DFT results

crystal  symmetry  system  theory  remark  result
Ag2Te3  #71  (010) surface plane, 4.3 Å film  PBEsol  -  surface energy 0.55 J/m2
Sr2SnO4  #64  Ga_Sn, 1 in 4  MACE-MPA-0 (machine-learned potential)  -  substitution energy 0.80 eV
Ta5Mo4  #139  (100) surface plane, 14.5 Å film  PBEsol  -  density of states within about 0.2 eV of the Fermi level 0.834 states/eV per atom
Mg9LaSc2  #12  V_Mg^0 (10-fold site), 36-atom cell, from the pure elements  HSE06  doubtful: it includes the strain energy of another functional's geometry  formation energy 1.03 eV
MgRu2Sn2  P4/mbm  neutral Sn interstitial, 30-atom cell, from the pure elements  PBEsol  -  formation energy 3.48 eV
ZrTa2NbN4  #187  -  SevenNet-l3i5 (machine-learned potential)  -  shear modulus (Hill average) 151.2 GPa; Young's modulus (Hill average) 394.0 GPa; elastic constant C11 536.6 GPa; elastic constant C12 239.7 GPa; elastic constant C13 228.7 GPa; elastic constant C33 530.7 GPa
Mo6PtAg  #200  -  r²SCAN  -  density of states within about 0.4 eV of the Fermi level 0.892 states/eV per atom
PtCoO2  #166  Be_Pt, 1 in 7  r²SCAN  -  substitution energy -0.88 eV
Nb4Pd3PtGe4  #6  -  PBEsol  -  volume 15.6 Å³/atom
Y5Ge3  P63/mcm  Hf substituting for Y (8-fold site), 1 in 20  HSE06  -  substitution energy 0.84 eV
Y2PdAs2  P63mc  -  PET-OMat-S (machine-learned potential)  -  elastic constant C44 50.88 GPa; Poisson's ratio (Hill average) 0.297; longitudinal speed of sound in a polycrystal 4.636 km/s; transverse speed of sound in a polycrystal 2.490 km/s; elastic Debye temperature 294.8 K
Mg2CdZn2Se5  #119  (100) surface plane, 4.1 Å film  r²SCAN+D4  -  electron affinity 3.28 eV
WSnS4  #59  ultrathin sheet, 4 layers  rVV10  -  density of states within about 0.2 eV of the Fermi level 0.372 states/eV per atom
SrPd4Si2  P42/mnm  (001) surface, 5.6 Å film  r²SCAN  -  mean distance to the nearest neighbour 2.520 Å; distance between the film's outermost nuclei 4.398 Å; shortest distance between two atoms 2.418 Å
Sc2AlN3  #11  -  PBEsol  -  formation energy -1.75 eV/atom
LaHS2  P21/m  -  HSEsol  -  calculated band gap 3.14 eV
Sc4HfPd5  P4/mmm  (101) surface, 12.8 Å film  HSEsol  -  calculated band gap 0.00 eV
fluorite-type NiSi2  -  Bi_Ni, 1 in 16  LDA  doubtful: it includes the strain energy of another functional's geometry  substitution energy 6.43 eV
TlZnCl3  #12  (001) surface plane, 4.9 Å film  HSE06  -  ionization energy 7.83 eV
SnAg  P63/mmc  -  PET-MAD-S 1.6 (machine-learned potential)  -  volume 23.2 Å³/atom
TiPd2Sn  -  (100) slab, about 8 Å thick ({110} on the underlying tetragonal axes), with Rh for the outermost Pd  HSE06  doubtful  work function 4.00 eV
Sc3MnC3  #63  (001) surface plane, 11.7 Å film  PBEsol  -  surface energy 1.51 J/m2
CuHg2GaTe3S  Cm  -  TM  doubtful: it includes the strain energy of another functional's geometry  energy of mixing from CuHg2GaS4 and CuHg2GaTe4 in the I-42m structure 14.74 meV/atom
NiAs-type TiSe  #194  Ag_Ti, 1 in 18  r²SCAN  -  substitution energy 2.27 eV